r²SCAN run on Sc8PtZn2 (C2/m, monoclinic) (remark: metallic, and in good metals electrons carry most of the heat) finished: bulk-to-shear modulus ratio = 2.83, longitudinal sound velocity v_L = 4.68 km/s, v_t = 2.30 km/s, average speed of sound = 2.58 km/s, Debye temperature = 278 K, minimum lattice thermal conductivity = 0.67 W/m-K